According to r2SCAN, trigonal MgZnO2 in P3m1, No. 156 (remark: signs depend on the cell's orientation) has a piezoelectric stress coefficient e15 of -1.33 C m⁻², a piezoelectric stress coefficient e22 of 1.16 C m⁻², a piezoelectric stress coefficient e31 of -1.06 C m⁻² and a piezoelectric stress coefficient e33 of 0.12 C m⁻².
According to r2SCAN, chalcopyrite-type ZnSiP2 (remark: signs depend on the cell's orientation) has a piezoelectric stress coefficient e14 of -0.01 C m⁻² and a piezoelectric stress coefficient e36 of -0.10 C m⁻².
According to r2SCAN+rVV10 and r2SCAN, monoclinic BaAu2GeSe2S2 in C2, No. 5 (remark: signs depend on the cell's orientation) has a piezoelectric stress coefficient e34 of -0.19 C m⁻² and a piezoelectric stress coefficient e36 of 0.05 C m⁻².
At the r2SCAN level, orthorhombic Ag2CdGeS4 in Pna2_1, No. 33 (remark: signs depend on the cell's orientation) shows a piezoelectric stress coefficient e15 of 0.20 C m⁻², a piezoelectric stress coefficient e24 of 0.20 C m⁻², a piezoelectric stress coefficient e31 of 0.27 C m⁻², a piezoelectric stress coefficient e32 of 0.23 C m⁻² and a piezoelectric stress coefficient e33 of -0.41 C m⁻².
According to r2SCAN, orthorhombic Ga4SnO7 in Pmn2_1, No. 31 (remark: signs depend on the cell's orientation) has a piezoelectric stress coefficient e15 of -0.15 C m⁻², a piezoelectric stress coefficient e24 of -0.21 C m⁻², a piezoelectric stress coefficient e31 of -0.11 C m⁻², a piezoelectric stress coefficient e32 of -0.28 C m⁻² and a piezoelectric stress coefficient e33 of -1.02 C m⁻².
According to r2SCAN+rVV10 and r2SCAN, monoclinic CsC4O3SF9 in P2_1, No. 4 (remark: signs depend on the cell's orientation) has a piezoelectric stress coefficient e34 of 0.01 C m⁻² and a piezoelectric stress coefficient e36 of 0.02 C m⁻².
According to r2SCAN, Zn2MoO4(TeO3) in P21 (remark: signs depend on the cell's orientation) has a piezoelectric stress coefficient e34 of 0.19 C m⁻² and a piezoelectric stress coefficient e36 of 0.14 C m⁻².
According to r2SCAN, monoclinic Ca2Al2SiO7 in P2_1, No. 4 (remark: signs depend on the cell's orientation) has a piezoelectric stress coefficient e14 of -0.07 C m⁻², a piezoelectric stress coefficient e16 of 0.05 C m⁻², a piezoelectric stress coefficient e21 of -0.10 C m⁻², a piezoelectric stress coefficient e22 of -0.08 C m⁻², a piezoelectric stress coefficient e23 of -0.03 C m⁻² and a piezoelectric stress coefficient e25 of 0.16 C m⁻².
According to r2SCAN+rVV10 and r2SCAN, Ag6TaVS8 in P-4m2 (remark: signs depend on the cell's orientation) has a piezoelectric stress coefficient e15 of -0.04 C m⁻² and a piezoelectric stress coefficient e31 of -0.04 C m⁻².
At the r2SCAN level, triclinic SrWON2 in P1, No. 1 (remark: signs depend on the cell's orientation) shows a piezoelectric stress coefficient e21 of -1.11 C m⁻², a piezoelectric stress coefficient e22 of 1.95 C m⁻², a piezoelectric stress coefficient e23 of -0.44 C m⁻², a piezoelectric stress coefficient e24 of -2.14 C m⁻², a piezoelectric stress coefficient e25 of -0.23 C m⁻² and a piezoelectric stress coefficient e26 of -0.29 C m⁻².
At the r2SCAN level, orthorhombic HgZnS2 in Pmn2_1, No. 31 (remark: signs depend on the cell's orientation) shows a piezoelectric stress coefficient e15 of 0.36 C m⁻², a piezoelectric stress coefficient e24 of -0.44 C m⁻², a piezoelectric stress coefficient e31 of 0.41 C m⁻², a piezoelectric stress coefficient e32 of -0.29 C m⁻² and a piezoelectric stress coefficient e33 of 0.03 C m⁻².
According to r2SCAN+rVV10 and r2SCAN, monoclinic BaGa4Se7 in Pc, No. 7 (remark: signs depend on the cell's orientation) has a piezoelectric stress coefficient e31 of 0.03 C m⁻², a piezoelectric stress coefficient e32 of -0.14 C m⁻², a piezoelectric stress coefficient e33 of 0.19 C m⁻² and a piezoelectric stress coefficient e35 of 0.30 C m⁻².